Al₃P₂As (space group P3m1) was studied in PBEsol, where its hole effective mass (harmonic mean over directions) equals 0.305 mₑ.